r2SCAN+rVV10 run on α-cristobalite SiO2(101) surface with 4.9 single silanol groups/nm², reaction Si-O-H* + SiH(NMe2)3 → Si-O-SiH(NMe2)2* + HNMe2 (next cycle's ligand exchange; following O-H* + SiCl4 → O-SiCl3* + HCl and then O-SiCl3* + H2O → O-SiCl2(OH)* + HCl and then O-SiCl2(OH)* + H2O → O-SiCl(OH)2* + HCl and then O-SiCl(OH)2* + H2O → O-Si(OH)3* + HCl; the grafted Si is bonded to one O of the surface), slab area 1.63 nm² per cell finished: highest occupied level of the slab (before the step, relative to vacuum) = -7.95 eV, lowest unoccupied level of the slab (before the step, relative to vacuum) = -1.39 eV, highest occupied level of the slab (after the step, with any gaseous product gone, relative to vacuum) = -5.37 eV, lowest unoccupied level of the slab (after the step, with any gaseous product gone, relative to vacuum) = -1.49 eV
r2SCAN+rVV10 run on amorphous Si3N4 surface terminated with 4.3 NH2 and 4.3 NH per nm², etch step (*N)Si(OH)3 + H2O(g) + H2O(g) → *NH + H2O(g) + Si(OH)4(g) (H2O breaking the last Si-N back bond, with a second H2O as the proton's relay; once the site has reacted with 2 H2O), four-coordinate Si site, Si-O = 1.62/1.64/1.64 Å and Si-N = 1.75 Å in the initial state, 1.75 Å bond dissociates, 1.16 nm² periodic cell (remark: its edge-sharing tetrahedra may be unusually reactive; one patch of a glass that a learned potential made; one site of one small amorphous model; the surface is metastable, as it has a lower form) finished: highest occupied level of the slab (after the step, with any gaseous product gone, relative to vacuum) = -4.65 eV, lowest unoccupied level of the slab (after the step, with any gaseous product gone, relative to vacuum) = -0.78 eV, change in the cell's outward dipole (after the step, with any gaseous product gone, from the surface before the step) = 0.43 e Å
r2SCAN+rVV10 run on H-covered Si(110) with one adatom bound to each topmost Si, etch step (*Si)SiF3 → *SiF + SiF2(g) (SiF2 leaving; once the site has reacted with 2 HF), supercell cross-section 1.25 nm² (remark: its k-points omit Γ, so the gap may be too wide; may include the relief of strain in an etched pit) finished: highest occupied level of the slab (after the step, with any gaseous product gone, relative to vacuum) = -5.40 eV, lowest unoccupied level of the slab (after the step, with any gaseous product gone, relative to vacuum) = -3.31 eV